Q: What does PBE give for Ge3Si (P-4m2)?
A: The volume per atom is 22.8 Å³ per atom.

Q: What does PBEsol give for yttrium(III) hydride (YH3) (Fm-3m)?
A: The theoretical band gap is 0.00 eV.
Measurements on YH3 (hexagonal, P-3c1) find a band gap of 2.6 eV.

Q: What does PBE give for ZrCr3N4 (Cmmm) (under 9 GPa)?
A: The volume per atom is 9.5 Å³ per atom.

Q: What does LDA give for Ga3AlN4 (Pm) (+4.5% shear deformation between [010] and [001])?
A: The directional harmonic mean hole mass ⟨1/mh*⟩⁻¹ is 0.531 mₑ.

Task: estimate the LDA result for Al3B5C (Amm2).
Answer: electronic DOS in a window of about ±0.2 eV centered on the Fermi energy 0.171 states/eV per atom

Q: What does BLYP give for HfTi2Mo3N6 (P3m1) (remark: doubtful: it includes the strain energy of another functional's geometry)?
A: The heat of formation is -0.84 eV atom⁻¹.

Q: What does PBEsol give for matlockite-type SrFI?
A: The min. optical phonon freq. at Γ (imag. as negative) is 58.53 cm^-1, the orientationally averaged electronic relative permittivity εr,∞ is 3.673, the direction-averaged n(0) is 1.916 and the double refraction (ne − no) is -0.097.

Task: estimate the PBE result for zinc-blende aluminum monophosphide.
Answer: directional harmonic mean hole mass ⟨1/mh*⟩⁻¹ 0.349 mₑ

Q: What does PBE give for TaNbN (P3m1)?
A: The heat of formation is -0.83 eV atom⁻¹.

Q: What does PBEsol give for a sheet of CuInP2Se6 (+2% uniaxial strain along a shortest lattice vector)?
A: The ionization potential (IP) is 5.05 eV.

Task: estimate the PBE+U result for KCr2Mn6O16 (P-1).
Answer: volume per atom 11.7 Å³ per atom

Task: estimate the PBEsol result for Li2La2SnSi2 (Cmc21).
Answer: heat of formation -0.61 eV atom⁻¹